{"compound": "amorphous Al2O3 surface at a coverage of 7.2 F atoms per nm²", "system": "C atom (bonded to 3 H and Pt; one of 3 alike) of intact adsorbed Pt(MeCp)Me3, adsorbed at an areal density of 0.90/nm²", "method": "HSE06 ΔSCF on r²SCAN+rVV10 geometries", "remark": "its lab check passed, but had no case like this; one small patch, and a learned potential made the glass; the surface is metastable, as it has a lower form", "binding energy Eb of the carbon 1s level with respect to the vacuum level of the surface without adsorbates (calibrated to one measured line) [eV]": 290.05}
{"compound": "bare Cu(111) slab", "system": "C atom (bonded to 2 H and 2 C) of intact adsorbed (3-dimethylaminopropyl)dimethylindium, adsorbed at an areal density of 1.14/nm²", "method": "PBEsol ΔSCF on r²SCAN+rVV10 geometries", "remark": "its lab check passed, but had no case like this; partly dissociated, with a bond stretched by over 18%; at best metastable, as a reacted form is lower", "C 1s core-level binding energy relative to EF (calibrated against one experimental peak) [eV]": 284.25}
{"compound": "hydroxylated rutile SnO2(110), 4.7 OH_t and 4.7 OH_b per nm²", "system": "C atom (in C2H8NOSn; bonded to 3 H and N; one of 2 alike) of the adsorbed product of the step (O)2Sn(NMe2)2* + H2O → (O)2Sn(NMe2)(OH)* + HNMe2 (earlier: Sn(NMe2)4 binds at O-H and loses NMe2 as HNMe2, then the grafted group loses NMe2 as HNMe2 to another O-H), adsorbed at an areal density of 0.78/nm²", "method": "r²SCAN ΔSCF on r²SCAN+rVV10 geometries", "remark": "its lab check passed, but had no case like this; one NMe2 had taken a further hydrogen beforehand, which the equation doesn't show; the product may have lower forms", "binding energy Eb of the carbon 1s level with respect to the vacuum level of the surface without adsorbates (calibrated to one measured line) [eV]": 291.30}
{"compound": "hexagonal La2O3 with a bare (0001) surface", "system": "C atom (bonded to 3 H and Si; one of 3 alike) of intact adsorbed SiMe3Cl, adsorbed at an areal density of 0.83/nm²", "method": "HSE06 ΔSCF on r²SCAN+rVV10 geometries", "remark": "its lab check passed, but had no case like this; at best metastable, as a reacted form is lower; a little less sure, as it converged slowly", "binding energy Eb of the carbon 1s level with respect to the vacuum level of the surface without adsorbates (calibrated to one measured line) [eV]": 289.41}